DFT results

Compound; Space group; System; Method; Result
GdAu; Pm-3m; -; r²SCAN; "shear modulus 32 GPa; Young's modulus 85 GPa"
TaPt2Zn; P4/mmm; -; r²SCAN; volume 15.2 Å³/atom
ScTaFe4; F-43m; double counting: fixed, kelvin: 600; PBEsol+DMFT at 600 K with a fixed double counting; magnetic ions' share of the states at the poorer edge of the gap by DMFT, taken as 0 if there is no gap or a wide band sets it 0.0 %
CsFe2(PO4)2; I-42m; -; r²SCAN; "largest atomic moment 3.55 μB; magnetisation 0.00 T; lead of parallel spins over the best other order -19 meV per magnetic atom"